Calculated properties

With r²SCAN, we obtain for CaThB8 [Cmmm] a mean Ca Bader volume of 12.0 Å^3, a mean Th Bader volume of 19.8 Å^3 and a mean B Bader volume of 9.3 Å^3. With r²SCAN, we obtain for Ag2YSbS4 [#10] a mean Ag Bader volume of 18.9 Å^3, a mean Y Bader volume of 14.4 Å^3, a mean Sb Bader volume of 19.8 Å^3 and a mean S Bader volume of 24.8 Å^3. Calculations on Co3NiAs3S5 [#146] with r²SCAN yield a mean Ni Bader volume of 10.6 Å^3, a mean Co Bader volume of 10.2 Å^3, a mean As Bader volume of 16.5 Å^3 and a mean S Bader volume of 16.8 Å^3. Calculations on MnPS3 [#12] with r2SCAN+rVV10 yield a mean Mn Bader volume of 11.6 Å^3, a mean P Bader volume of 10.7 Å^3 and a mean S Bader volume of 26.6 Å^3. Calculations on C14 Laves phase Os2Lu with r²SCAN yield a mean Lu Bader volume of 13.2 Å^3 and a mean Os Bader volume of 19.3 Å^3. Calculations on GaHI4 [#2] with r2SCAN+rVV10 yield a mean Ga Bader volume of 15.7 Å^3, a mean H Bader volume of 5.3 Å^3 and a mean I Bader volume of 47.7 Å^3. With r²SCAN, we obtain for VMnRu2 [P4/mmm] a mean V Bader volume of 9.0 Å^3, a mean Mn Bader volume of 10.6 Å^3 and a mean Ru Bader volume of 17.3 Å^3. Calculations on C13H15ClO7 [#1] with r2SCAN+rVV10 yield a mean C Bader volume of 8.3 Å^3, a mean H Bader volume of 4.8 Å^3, a mean O Bader volume of 15.6 Å^3 and a mean Cl Bader volume of 29.0 Å^3. With r2SCAN+rVV10, we obtain for C14H14CuN4O8 [P-1] a mean Cu Bader volume of 11.4 Å^3, a mean C Bader volume of 7.8 Å^3, a mean O Bader volume of 15.8 Å^3, a mean N Bader volume of 10.6 Å^3 and a mean H Bader volume of 4.9 Å^3. Calculations on Pt10CaSr [#47] with r²SCAN yield a mean Sr Bader volume of 16.9 Å^3, a mean Ca Bader volume of 13.2 Å^3 and a mean Pt Bader volume of 19.1 Å^3. Calculations on Nb2SeS3 [#156] with r2SCAN+rVV10 yield a mean Nb Bader volume of 12.9 Å^3, a mean Se Bader volume of 25.5 Å^3 and a mean S Bader volume of 23.3 Å^3. With r2SCAN+rVV10, we obtain for Sr5As3F [#140] a mean Sr Bader volume of 20.6 Å^3, a mean As Bader volume of 45.3 Å^3 and a mean F Bader volume of 15.6 Å^3. Calculations on WTeSe3Br [#2] with r2SCAN+rVV10 yield a mean W Bader volume of 14.0 Å^3, a mean Te Bader volume of 30.3 Å^3, a mean Se Bader volume of 27.6 Å^3 and a mean Br Bader volume of 34.1 Å^3. With r²SCAN, we obtain for Sc2AuGa [P4/mmm] a mean Sc Bader volume of 11.5 Å^3, a mean Au Bader volume of 28.8 Å^3 and a mean Ga Bader volume of 24.9 Å^3. Calculations on CuNiFeGe2 [#51] with r²SCAN yield a mean Fe Bader volume of 11.1 Å^3, a mean Ni Bader volume of 11.1 Å^3, a mean Cu Bader volume of 11.8 Å^3 and a mean Ge Bader volume of 15.8 Å^3. Calculations on InTl2CsF6 [#166] with r²SCAN yield a mean Cs Bader volume of 36.8 Å^3, a mean Tl Bader volume of 30.6 Å^3, a mean In Bader volume of 11.1 Å^3 and a mean F Bader volume of 15.9 Å^3.